r²SCAN predicts that hexagonal Hf4AsN2S in P-6m2, #187 (on the lattice of Hf4AuN2S) has an electronic density of states near the Fermi level (within about 0.2 eV) of 0.365 states/eV per atom.
optB88-vdW gives tetragonal Nb7Au in P4/mmm, #123 (at 4 GPa) an electronic density of states near the Fermi level (within about 0.2 eV) of 0.908 states/eV per atom.
WC predicts that tetragonal TiTaZn4 in P4/mmm, #123 (on the lattice of TiVZn4) has an electronic density of states near the Fermi level (within about 0.2 eV) of 0.469 states/eV per atom.
LDA (VWN) predicts that cubic Mg3ZnO in Pm-3m, #221 has an electronic density of states near the Fermi level (within about 0.2 eV) of 0.228 states/eV per atom.
HSE06 predicts that orthorhombic ZrPd3Au2 in Cmmm, #65 (+1% biaxial strain in the (001) plane) has an electronic density of states near the Fermi level (within about 0.2 eV) of 0.275 states/eV per atom, an E_strained − E_unstrained of 2.042 meV per atom and a mean in-plane stress σ∥ (positive = tensile) of 1.834 GPa.
LDA gives hexagonal MoB4 in P63/mmc, #194 an electronic density of states near the Fermi level (within about 0.2 eV) of 0.128 states/eV per atom.
HSE06 gives rhombohedral Ca2Au3Si in R-3m, #166 (on the lattice of Ca2Pd3Si) an electronic density of states near the Fermi level (within about 0.2 eV) of 0.326 states/eV per atom.
PBEsol gives hexagonal CaAuGe in P-6m2, #187 an electronic density of states near the Fermi level (within about 0.2 eV) of 0.339 states/eV per atom and a mean Fermi velocity ⟨vF⟩ of 6.945 10⁵ m/s.
r2SCAN-L predicts that tetragonal Ba3Y in P4/mmm, #123 has an electronic density of states near the Fermi level (within about 0.2 eV) of 1.421 states/eV per atom.
rSCAN gives zinc-blende CoN (at 9 GPa) an electronic density of states near the Fermi level (within about 0.2 eV) of 0.692 states/eV per atom and a mean Fermi velocity ⟨vF⟩ of 5.128 10⁵ m/s.
HSE06 predicts that orthorhombic Y2NiCu in Amm2, #38 has an electronic density of states near the Fermi level (within about 0.2 eV) of 0.504 states/eV per atom and a mean Fermi velocity ⟨vF⟩ of 4.668 10⁵ m/s.
vdW-DF-cx gives W2RhAg in I4/mmm an electronic density of states near the Fermi level (within about 0.2 eV) of 0.931 states/eV per atom and a mean Fermi velocity ⟨vF⟩ of 3.590 10⁵ m/s.